Calculated properties

Compound & Space group & System & Method & Remark & Result \\
\hline
In-Zn-O in the amorphous phase (In:Zn at. ratio 1:3) & - & O atom (bonded to 4 Zn; 2.72 Å from the defect) at interstitial H (charge -1; as H on metal; nearest metals Zn at 1.7 Å, Zn at 1.7 Å, Zn at 2.5 Å, Zn at 2.7 Å and Zn at 2.8 Å) & HSE06 on r2SCAN geometries & such values missed their lab check; a learned potential made the glass; usually not the lowest form at this charge & C_Q(¹⁷O) -1.49 MHz \\
amorphous HfO₂ film surface carrying 6.7 fluorine atoms per nm² & - & ligand transfer F* + HI → I* + HF, which hands I to a top Hf atom (originally bonded to 5 F and 1 O), lateral cell area of 1.19 nm² & r2SCAN+rVV10 & one patch of a glass that a learned potential made; the saddle covers only part of the step; the surface is metastable, as it has a lower form & r(I-Hf) at the TS, bond formed 3.09 angstrom; r(H-F) at the TS, bond formed 1.38 angstrom; hydrogen-iodine distance in the transition-state geometry, for the bond that breaks 1.72 angstrom; r‡(F-Hf), shorter of two cleaved bonds 2.08 angstrom; F-Hf interatomic distance at the saddle point, longer of two bonds the reaction breaks 2.74 angstrom; ν_imag of the transition state (lower bound) 71 cm-1 \\
Al₃Sc & Pm3̄m, No. 221 & substitutional argon on the scandium site & LAK + defect scattering theory & not checked against measurements & dρ_0/dc (c → 0) 9.71 μΩ cm per at.% \\
atomic O adsorbed on bare Si0.5Ge0.5(100), with buckled dimers (p(2×2)) & - & surface concentration 0.82E14 cm-2 & r2SCAN+rVV10 & one random arrangement of the alloy; a bond of the surface opens & adsorbate charge state from Bader charge analysis (net charge, electron gain negative) -1.69 e; change in vacuum level on adsorption 0.01 eV; adsorbate magnetic moment, Hirshfeld spin analysis, magnitude 0.00 μB \\
zinc blende Al0.75Sc0.25N with B on 4.17% of the cation sites & - & stress-free, one quasi-random Al34Sc12B2N48 cell & r2SCAN+rVV10 & not checked against measurements & unit-cell dimension a 4.460 angstrom \\
amorphous SiO2 with 4.1 OH per nm² & - & tricarbonyl(cycloheptatriene)molybdenum adsorbed on a full inhibitor layer of acetic acid (bound by AcOH + OH* → C2H3O2* + H2O; 3.4 per nm²), 1.45 nm² cell, gas at 10 Pa & transition-state theory on HSE06-D3(BJ)//r2SCAN+rVV10 & not checked against measurements; one patch of a glass that a learned potential made; the slab has a lower form; with estimated vibrations & log10(θ) at adsorption-desorption equilibrium for the intact molecule, 250 °C, reactions ignored -7.4 \\
tetragonal (P42/nmc) Hf0.5Zr0.5O2 with Gd on 3.12% of the cation sites and F on 1.56% of the anion sites & - & stress-free, one quasi-random Zr16Hf15GdO63F cell & r2SCAN meta-GGA & not checked against measurements & shortest pseudocubic lattice parameter 5.090 angstrom; middle pseudocubic lattice parameter 5.092 angstrom; max(apc, bpc, cpc) 5.229 angstrom \\
conversion of surface-bound MoOF₄ and Si(CH₃)₃ into surface-bound MoOF₃ and SiF(CH₃)₃ on Mo(110) & - & - & r2SCAN+rVV10//rev-vdW-DF2 & this method puts whole depositions too far uphill & reaction energy with each species adsorbed separately 0.12 eV \\
dissociation of adsorbed Mo(NH₃)Cl₄ into adsorbed Mo(NH₃)Cl₃ and Cl on Mo/N-terminated β-Mo₂N(001) & - & - & RPBE//rev-vdW-DF2 & - & forward activation barrier from the adsorbed reactant 0.50 eV \\
HF₂⁻-mediated Ge–O bond scission in the GeO₂ model cluster Ge(OH)₃-OGeH₃ in water & - & associative attack at 1 molar etchant, with 3 more water molecules included explicitly & LC-ωPBE-D3(BJ)/SMD//B3LYP-D4 & this method missed its lab check & Gibbs energy ΔG of the post-reactive complex relative to the reactants at infinite separation (25 °C) 2.9 kJ/mol \\
amorphous InGaZnO4 (cooled at 270 K/ps) & - & In atom (neighbours O at 2.09, 2.12, 2.20, 2.20, 2.27 and 2.29 Å; nearest metal Ga at 3.05 Å; 3.47 Å from the defect) at an O vacancy holding one H (charge 0; as H on metal; the missing O was bonded to 1 In, 1 Ga and 2 Zn; nearest metals Ga at 1.9 Å, Zn at 2.4 Å, Zn at 2.5 Å, In at 2.9 Å and Ga at 3.4 Å) & HSE06 on r2SCAN geometries & not checked against measurements; a learned potential made the glass; this method's Ga and In couplings were 30 to 70% too small in two measured radicals; the isotropic part lacks core polarization; this form is never the stable one in HSE06 & A_iso(¹¹⁵In) 77.6 MHz; principal ¹¹⁵In hyperfine coupling constant of least magnitude 73.2 MHz; intermediate-magnitude principal value of the ¹¹⁵In hyperfine tensor 73.4 MHz; ¹¹⁵In A-tensor principal value (largest by absolute value) 86.3 MHz \\
Re₂Al & I4/mmm, No. 139 & native rhenium interstitial & r2SCAN meta-GGA & this method missed its lab check on diffusion in compounds; a lower path may exist & migration barrier perpendicular to the c axis 0.93 eV; sum of defect formation energy and basal-plane migration barrier, stoichiometric crystal at 300 °C 9.12 eV; basal-plane migration barrier relative to the lowest metastable state on the path 0.29 eV; migration barrier along c 0.94 eV; activation energy for diffusion along c (formation + migration), stoichiometric crystal at 300 °C 9.13 eV \\
gas-phase reaction SbH2(OiPr) → SbH2 + OiPr & - & - & a collision-limit estimate on r2SCAN-D4//PBE0-D3(BJ) & not checked against measurements & log10 of the upper-bound first-order rate constant (s⁻¹) in the high-pressure limit at 200 °C -9.5; log10 of the upper-bound first-order rate constant (s⁻¹) in the high-pressure limit at 300 °C -4.6; log10 of the upper-bound first-order rate constant (s⁻¹) in the high-pressure limit at 400 °C -1.2 \\
the gas-phase protolysis MoOF4 + N2H4 → MoO(NH2NH)F3 + HF & - & - & transition-state theory with Eckart tunneling on CCSD(T)//ωB97X-D3(BJ) & the same calculation in ωB97M-V missed its lab check on rates; its basis overbinds saddles with such heavy atoms, so the barrier is probably too low & log10 k at 100 °C (high-pressure limit, k in cm³ molecule⁻¹ s⁻¹) -13.5; log10 k at 200 °C (high-pressure limit, k in cm³ molecule⁻¹ s⁻¹) -13.7; log10 k at 300 °C (high-pressure limit, k in cm³ molecule⁻¹ s⁻¹) -13.9; log10 k at 400 °C (high-pressure limit, k in cm³ molecule⁻¹ s⁻¹) -13.9 \\
the reaction Al(CH3)(Cp)* → Al(CH3)* + (Cp)* on Al-terminated Al3Ta(110) & - & - & r2SCAN+rVV10//rev-vdW-DF2 & this method puts whole depositions too far uphill & reaction energy with each species adsorbed separately 0.21 eV \\
the reaction BH2* → BH* + H* on Ir(211) & - & - & harmonic transition-state theory on rev-vdW-DF2 & this method missed its lab check on barriers & log10 of the forward rate constant in s⁻¹ at 200 °C 13.0; log10 of the forward rate constant in s⁻¹ at 300 °C 13.1; log10 of the forward rate constant in s⁻¹ at 400 °C 13.1; base-10 logarithm of the per-site reverse rate constant in s⁻¹ at 300 °C and unit coverages 5.2 \\
undercoordinated Si atom with three C neighbours near the interface of 4H-SiC/SiO₂ on the polar faces of the 4H-SiC & - & 0.8 Å into the 4H-SiC from interface 1, the Si face, (0001), of 4H-SiC against SiO2, total charge 0, reaction: Si• + HCl → Si-Cl + H & LC-ωPBE & one path at one site in one model; the released atom ends up bonded, not free; an end point may not be fully relaxed; not checked against measurements & ETS − E(DB⁰) − E(HCl, gas) 2.41 eV; final-state energy relative to the isolated neutral dangling bond and gas-phase HCl -0.46 eV; reaction energy ΔEr with non-interacting reactants and non-interacting products 1.55 eV \\
missing germanium atom near the interface of pseudomorphic Si₀.₇₅Ge₀.₂₅ on Si(001) & - & 7.6 Å from interface 1 on the Si₀.₇₅Ge₀.₂₅ side, at a site with 2 Ge and 2 Si nearest neighbours & TASK & one site in one model; the same calculation in HSE06 missed its lab check & defect transition level (0/-1) above EV of Si₀.₇₅Ge₀.₂₅ 0.34 eV \\
amorphous indium gallium zinc oxide with an atomic ratio of In:Ga:Zn = 1:3:2 & - & O atom (bonded to 2 Ga and 1 Zn; 2.67 Å from the defect) at an O vacancy holding one H (charge -1; as H on metal; the missing O was bonded to 2 In and 1 Ga; nearest metals In at 1.4 Å, In at 1.8 Å, Ga at 2.3 Å, Zn at 3.4 Å and Zn at 3.4 Å) & LAK on r2SCAN geometries & such values missed their lab check; a learned potential made the glass; metals trap two of the electrons, and in HSE06 such forms are almost never as stable as charge +1 & C_Q(¹⁷O) 4.94 MHz \\
Al/Rh-terminated RhAl(110) with adsorbed RhF & - & - & r2SCAN+rVV10//rev-vdW-DF2 & the same calculation in rev-vdW-DF2 missed its lab check & reaction energy of formation from solid rhodium, gaseous HF and gaseous H₂ 0.75 eV \\
GaN & - & phosphorus–vacancy defect pair (P_N–Vac_N), charge 0, spin 1/2, about Cs symmetry, nucleus: Ga with 4 N at 1.94 to 1.95 Å, 3.2 Å from the atom with the most spin, mean of 2 alike & r2SCAN on HSE06 geometries & - & ⁶⁹Ga quadrupole coupling constant -2.58 MHz; Voronoi spin population of the atom 0.006 electrons \\
Ge & Fd3̄m, No. 227 & Sn on Ge's site at the intrinsic stacking fault on (111), defect charge of 0 & r2SCAN (VASP) & not checked against measurements & ΔE_seg (site adjacent to the fault plane, nearest position, negative = segregation favored) -0.047 eV; change in fault energy per 1% of sites, estimated for a dilute random solid solution -0.9 mJ/m² \\
LuNiSn & Pnma & r2SCAN structure, axes b < a < c & r2SCAN + spin-orbit coupling + Boltzmann transport with a constant relaxation time & the same calculation in r2SCAN missed its lab check on Hall coefficients for a constant mean free path & low-field ordinary Hall constant at 295 K for a field applied along the a direction (positive if hole-like) 6.85 ×10⁻¹⁰ m³/C; normal Hall coefficient at 295 K (low field along b, negative for n-type conduction) 0.198 ×10⁻¹⁰ m³/C; 295 K low-field ordinary Hall coefficient (B along c, electrons negative, holes positive) 3.06 ×10⁻¹⁰ m³/C; ordinary RH at 295 K (low-field limit, directional average, negative if electron-like) 3.37 ×10⁻¹⁰ m³/C \\
nitrided SiO2 on Si0.75Ge0.25(110) strained to Si & - & O atom (bonded to 2 Si at 1.64 to 1.65 Å with an angle of 127°; 6.1 Å into the amorphous SiO2 from the interface) in a stack & HSE06 hybrid DFT & one small model of the interface & IAO partial charge on O in the ground state -0.92 e \\